At the HSE06 level, HfAg2Au [I4/mmm] shows a lowest optical phonon at the zone centre (negative if imaginary) of 96.56 cm⁻¹.
According to r2SCAN0, CsNaHgSe2 [I-4m2] has a theoretical smallest direct gap of 2.191 eV.
According to PET-OMat-S (machine-learned potential), SrS3 [P-421m] has a lowest optical phonon at the zone centre (negative if imaginary) of 71.71 cm⁻¹.
At the PBEsol level, NaNO2 [Imm2] shows a longest distance from O to its first shell of neighbours of 1.267 Å.